Computed values

Task: estimate the DFT-PBEsol result for interstitial Sb diffusion in cubic carbon [#227] (path: the lowest for long-range travel, charge 0) (remark: a rival form or path lies close; the same calculation in r2SCAN missed its lab check).
Answer: migration volume (positive if pressure raises the barrier) 1.2 Å³, slope of the migration barrier with tensile biaxial strain in the (001) plane (minimum over orientations) -164 meV/%, slope of the migration barrier with tensile biaxial strain in the (001) plane (maximum over orientations) 21 meV/%, slope of the migration barrier with tensile strain under uniaxial stress along [110] (minimum over orientations) -336 meV/% and slope of the migration barrier with tensile strain under uniaxial stress along [110] (maximum over orientations) 356 meV/%

Q: What does PBEsol on r2SCAN+rVV10 geometries give for a free-standing (101) film of 6 cation layers cut from tetragonal (P42/nmc) HfO2 (indexed on a 3.6 × 3.6 × 5.2 Å cell, bare, doped with 2 Nd for Hf and 1 O vacancy per 45 Å² cell, dopants in the second cation layer) (remark: the same calculation in r2SCAN+rVV10 missed its lab check; the doped film is only metastable; includes the doped film's leaving its phase with the dopants in the middle)?
A: The segregation energy from the film's middle (negative if favorable) is 0.035 eV per Nd.

Q: What does r2SCAN-D4/SMD//B3LYP-D4 give for the aqueous-phase H2O2 oxidation of the SiF3-Si(SiH3)3 cluster model of Si at its Si-Si bond (multistep oxidation in 1 M etchant with 3 extra explicit solvent waters) (remark: this method missed its lab check)?
A: The Gibbs energy of the reactant complex relative to the separated reactants (25 °C) is 27.8 kJ/mol, the Gibbs energy of the first transition state relative to the separated reactants (Si-O forms and H transfer, 25 °C) is 19.3 kJ/mol, the Gibbs energy of the intermediate relative to the separated reactants (adduct, 25 °C) is 15.0 kJ/mol, the Gibbs energy of the second transition state relative to the separated reactants (Si-O forms, Si-Si breaks, O-O breaks and H transfer, 25 °C) is 7.1 kJ/mol and the Gibbs energy of the product complex relative to the separated reactants (25 °C) is -491.7 kJ/mol.

Task: estimate the ωB97M-V//ωB97X-D3(BJ) result for the gas-phase electron-impact dissociative ionization Fe(CO)2(NO)2 + e⁻ → CO⁺ + Fe(CO)(NO)2 + 2e⁻ (remark: not checked against measurements; spin-contaminated).
Answer: thermochemical threshold energy at 0 K 15.05 eV

Q: What does ωB97M-V//ωB97X-D3(BJ) give for gaseous IrCl(PF3) (name: chloro(trifluorophosphine)iridium)?
A: The change in the anion's energy on relaxing from the neutral's geometry is -0.27 eV.

Task: estimate the DFT-r2SCAN result for an In atom (bonded to 6 O at 2.10 to 2.32 Å) (the higher in coupling of 2 such) in non-crystalline In–Ga–Zn oxide with [In]:[Ga]:[Zn] = 4:2:3 (quenched sample no. 5, free of defects) (remark: such values missed their lab check, which had only other elements; a learned potential made the glass).
Answer: quadrupole coupling C_Q of ¹¹⁵In -143 MHz and field-gradient asymmetry η 0.27

Task: estimate the scalar-relativistic CCSD(T) result for a single gas-phase pair of neutral I and Bi atoms (lowest state found, referenced to the free atoms) (remark: not checked against measurements; lacks spin-orbit coupling, which matters here).
Answer: interaction energy (1.2 Å apart) 169.6 eV, interaction energy (1.3 Å apart) 114.0 eV, interaction energy (1.4 Å apart) 77.62 eV, interaction energy (1.5 Å apart) 53.18 eV, interaction energy (1.6 Å apart) 36.36 eV and interaction energy (1.8 Å apart) 16.26 eV

Task: estimate the r2SCAN ΔSCF on r2SCAN+rVV10 geometries result for a Si atom (in H4NSi; bonded to 2 H and N, and to O of the surface) of the adsorbed product of the step O-SiH2(NEt2)* + NH3 → O-SiH2(NH2)* + HNEt2 (earlier: SiH2(NEt2)2 binds at O-H and loses NEt2 as HNEt2) on OH-terminated α-cristobalite SiO2(101) bearing 4.9 single Si–OH groups per square nanometer (at a coverage of 0.61/nm²) (remark: its lab check passed, but had no case like this; the product may have lower forms).
Answer: core-level Si 2p3/2 binding energy (from the vacuum level of the adsorbate-free surface, calibrated to one measured line) 107.68 eV, core-level Si 2p3/2 binding-energy shift (relative to the substrate's own line) -0.96 eV, initial-state part of the Si 2p3/2 shift (relative to the substrate's own line) -1.03 eV and final-state (screening) part of the Si 2p3/2 shift (relative to the substrate's own line) 0.07 eV

Q: What does r2SCAN+rVV10 give for Hf0.5Zr0.5O2:Al (Pca2₁, 6.25% cation-site substitution, 1.56% of O sites vacant for charge balance) (polar-phase (111) in-plane lattice, ε∥ = +1%, this phase in its lowest-energy epitaxial orientation, single quasirandom Hf15Zr15Al2O63 supercell) (remark: not checked against measurements)?
A: The energy relative to the polar Pca21 film is 0.0 meV per formula unit.

Task: estimate the DFT-r2SCAN result for the complex formed by a Si dopant on a Hf site and a vacant O site in m-hafnium oxide (charge 0, on the O site with 3 Hf at 2.04 to 2.14 Å, atom: Si with 3 O at 1.70 to 1.82 Å, part of the defect).
Answer: Bader charge of Si (ground state) 1.86 e

Task: estimate the r2SCAN+rVV10 result for the band of the rock of CH3 bonded to Si (mixed with the antisymmetric Si-C stretch of CH3 bonded to Si; the 3rd highest in wavenumber of 3 such; 2 modes per cell) at the reacting site after the step SiMe3(NMe2) → SiMe3* + NMe2* on clean (0001) face of α-phase Al2O3 (simulation cell of 1.4 nm²) (remark: not checked against measurements; the product may have lower forms).
Answer: infrared intensity (per cell, field normal to the surface) 1.4 km/mol

Q: What does DFT (LDA) give for perovskite SrTiO3 with 1 Mg for Ti and 1 O vacancy in 8 formula units (lowest arrangement found, stress-free, space group Pm, pseudocubic axes a ≤ b ≤ c) (remark: not checked against measurements)?
A: The lattice constant a is 3.845 Å, the lattice constant b is 3.854 Å, the lattice constant c is 3.874 Å, the volume per formula unit is 57.41 Å³ and the mean bond angle at the anions that join octahedra is 170.6 degrees.

Q: What does r2SCAN+rVV10 give for the short-circuited W/o-ZrO2/W heterostructure (polar Pca2_1 phase, all layers (111)-oriented) (6-cation-plane slab, tungsten in the bcc structure strained in plane to fit the ferroelectric, abrupt interfaces, no domain walls, polarization taken relative to the cubic CaF2-type phase) (remark: not checked against measurements; the electrode is strained by up to 7.2%)?
A: The out-of-plane electric field in the film (negative if it opposes the polarization) is 1.1 MV/cm.

Q: What does LAK + Boltzmann transport give for fcc Rh(100) capped with a thin melt-quenched Ta layer (layer coverage 26 nm⁻², mean over 2 configurations, surface supercell area 116 Å²) (remark: the same calculation in r2SCAN missed its lab check; a learned potential made the layer; so thin a layer can crystallize, which makes the result depend on the cell)?
A: The diffuseness 1 - p of electron scattering (share of drift momentum lost, 0 if specular) is 0.761 and the added resistivity times thickness per surface of a thick film is 5.02 μΩ cm nm.

Q: What does DFT-r2SCAN give for interstitial H next to interstitial H in zinc-blende SiGe [F-43m] (an ordered alloy, charge 0, C2v symmetry, local vibrational mode: the highest of 4, mainly a stretch of H-H)?
A: The harmonic wavenumber is 3895 cm-1, the harmonic wavenumber (64-site cell, one k-point) is 3872 cm-1 and the harmonic wavenumber (D in place of H at both of the defect's H) is 2756 cm-1.

Q: What does rev-vdW-DF2 give for an ordered monolayer of the silanetriol C4H12O3Si (O-H* + R-Si(OH)3 → O-Si(OH)2R* + H2O, R = butyl) on β-Si3N4(0001) with 6.0 OH and 6.0 NH per nm² (2 molecules per nm², 1 per cell) (remark: this kind of calculation missed its lab check; the silanes aren't cross-linked)?
A: The monolayer thickness (from the uncoated surface's top atom to the molecules', not counting H) is 3.7 Å.

Task: estimate the rev-vdW-DF2 result for orthorhombic iridium tetrafluoride [#43] (remark: open d shells are described poorly without a U; only collinear orders in a small cell were searched).
Answer: net magnetic moment per formula unit 1 μB and largest atomic moment 0.65 μB

Q: What does r2SCAN-D4//ωB97X-D3(BJ) give for the gas-phase EI fragmentation pathway OCH3 + e⁻ → HCHO + H⁺ + 2e⁻ (parent molecule: methoxy radical) (remark: not checked against measurements)?
A: The thermochemical threshold energy at 0 K is 14.73 eV.

Task: estimate the DFT-PBEsol result for Be-substituted wurtzite ZnO (33.3% cation-site substitution) (0 GPa, Zn32Be16O48 quasirandom supercell, single configuration, one polar domain) (remark: the same calculation in r2SCAN+rVV10 missed its lab check).
Answer: piezoelectric constant d33 7.1 pm/V, piezoelectric constant d31 -3.7 pm/V, piezoelectric constant d15 -6.7 pm/V and piezoelectric constant d33,f of a clamped film (along c) 3.93 pm/V

Q: What does ωB97M-V//ωB97X-D3(BJ) give for gaseous Si(O)MeCl (name: chloro(methyl)oxosilicon)?
A: The change in the cation's energy on relaxing from the neutral's geometry is -0.52 eV.

Q: What does rev-vdW-DF2//PBE0-D3(BJ) give for the gas-phase reaction CH3CH2NHCH3 → CH3NH2 + C2H4 (remark: not checked against measurements)?
A: The reaction enthalpy at 298 K is 81.6 kJ/mol.

Q: What does DFT-r2SCAN give for an unsupported (110) film with a thickness of 1.06 nm, made of cubic IrAl [#221] (5 layers of atoms, upper face decorated with ordered hydrogen adatoms (7.9 nm⁻²), J ∥ [001], T = 300 K, decomposed by projected weight in spheres around the atoms)?
A: The share of the ballistic conductance (on the adsorbed H) is 0.4 %, the share of the ballistic conductance (layer 1 from the top, Al/Ir) is 17.3 %, the share of the ballistic conductance (layer 2 from the top, Al/Ir) is 15.5 %, the share of the ballistic conductance (layer 3 from the top, Al/Ir) is 14.8 %, the share of the ballistic conductance (layer 4 from the top, Al/Ir) is 20.0 % and the share of the ballistic conductance (layer 5 from the top, Al/Ir) is 32.1 %.

Task: estimate the RPBE ΔSCF on r2SCAN+rVV10 geometries result for a C atom (bonded to H and 2 C, and to 2 W of the surface; one of 2 alike) of intact adsorbed pyrrole on clean W(110) (at a coverage of 0.88/nm²) (remark: not checked against measurements).
Answer: core-level C 1s binding-energy shift (relative to C bonded to H and 2 C in gaseous pyrrole, after adding the adsorbate-free surface's work function) -0.76 eV

Task: estimate the ωB97M-V/SMD//B3LYP-D4 result for the bond-cleaving attack of water, assisted by H3PO4, on the Si–N bond of the SiON cluster model Si(NHSiH3)(OSiH3)(OH)-NHSiH3 in the aqueous phase (3 extra explicit H2O, [etchant] = 1 M, associative pathway) (remark: this method missed its lab check; ωB97M-V's Si-N barriers are far below those from measured etch rates).
Answer: Gibbs energy barrier at 25 °C (largest rise from the reactants or any minimum reached first) 51.2 kJ/mol, log10 of the Eyring rate per bond in s⁻¹ (25 °C, 1 mol/L of etchant) 3.8 and log10 of the second-order Eyring rate constant per bond in L mol⁻¹ s⁻¹ (25 °C, dilute limit) 3.8

Task: estimate the PBEsol ΔSCF on r2SCAN geometries result for an O atom (bonded to 4 Zr at 2.20 to 2.23 Å; 4.4 Å into the monoclinic ZrO2(010) from the electrode's outer plane) in a stack of stack of ZrO2 (monoclinic, (010) orientation) between TiN(001) electrodes with its oxygen content raised by 5.5 atoms/nm² (remark: atoms' shifts narrowly missed their lab check; one small model of the interface; the oxide's binding energies are probably too high).
Answer: core-level O 1s binding energy (from the Fermi level, calibrated to one measured line) 530.67 eV

Q: What does PBEsol + Boltzmann transport with a constant mean free path give for hexagonal YPd2Al [#194] (r2SCAN lattice parameters and atomic positions) (remark: not checked against measurements)?
A: The transverse orbital magnetoresistance Δρ/ρ (averaged over three axes, with field times mean free path at 100 T nm) is 2.2 %, the transverse orbital magnetoresistance Δρ/ρ (averaged over three axes, with field times mean free path at 1000 T nm) is 44 %, the longitudinal orbital magnetoresistance Δρ/ρ (averaged over three axes, with field times mean free path at 100 T nm) is 1.2 % and the longitudinal orbital magnetoresistance Δρ/ρ (averaged over three axes, with field times mean free path at 1000 T nm) is 18 %.

Task: estimate the RPBE//rev-vdW-DF2 result for the Si-terminated C49-TiSi2(021) slab (cell edges a < c < b) with adsorbed SiHBr2 (remark: the same calculation in rev-vdW-DF2 missed its lab check).
Answer: formation energy (against HBr(g), SiH4(g) and H2(g)) -1.59 eV

Task: estimate the rev-vdW-DF2 result for SiHOC(CH3)(CHC(CH3)(O))* on Ru(10-11) (remark: some starts fell apart, so it may be short-lived).
Answer: net Bader charge on the adsorbate -0.25 e, work function change on adsorption (one adsorbate per 0.93 nm²) -0.69 eV and highest harmonic wavenumber of the adsorbate 3029 cm-1

Q: What does DFT-HSE06 give for interstitial O in InGaZnO4 [P2/m] (Ga and Zn ordered in rows, charge -1, spin 1/2, about Cs symmetry, nucleus: O with 1 Ga at 1.96 Å and 3 In at 2.12 to 2.34 Å, 4.45 Å from the atom with the most spin) (remark: this charge is never the stable one; the state is in doubt)?
A: The principal ¹⁷O hyperfine value (smallest in size) is -15.8 MHz, the principal ¹⁷O hyperfine value (middle in size) is -15.9 MHz, the principal ¹⁷O hyperfine value (largest in size) is -47.5 MHz and the core-polarization part of the isotropic ¹⁷O hyperfine coupling is 8.68 MHz.

Q: What does r2SCAN+rVV10 give for antipolar HfO2 (orthorhombic, Pbca, No. 61) with cation-site occupancies of 6.25% Al and 3.12% Ce and a compensating O-site vacancy fraction of 1.56% (relaxed lattice parameters and positions (zero stress), one Hf29Al2CeO63 SQS, no configurational averaging) (remark: not checked against measurements)?
A: The shortest edge of the pseudocubic cell is 4.995 Å, the middle edge of the pseudocubic cell is 5.033 Å and the longest edge of the pseudocubic cell is 5.199 Å.

Task: estimate the HISS result for interstitial H near the interface of amorphous HfO2 on amorphous InGa3Zn2O8 (4.9 Å into the amorphous InGa3Zn2O8 from interface 1, bonded to 1 O at charge +1, bonded to 1 Ga + 1 Zn at charge -1) (remark: one site in one model; a charge may be bound only by the small cell; its depth differs with its charge; the same calculation in HSE06 missed its lab check).
Answer: effective correlation energy U (charge 0) -4.67 eV

Task: estimate the DD-r2SCAN result for a vacant Zr site in m-zirconia (spin magnetic moments of 1 and 0 μB in charge states -1 and -2, respectively, metastable in charge state -1) (remark: one charge is never the lowest (negative U); the host also self-traps holes; such values missed their lab check).
Answer: vertical emission energy if radiative (hole capture at charge -2) 0.82 eV and vertical photoionization energy (hole release from charge -1) 4.05 eV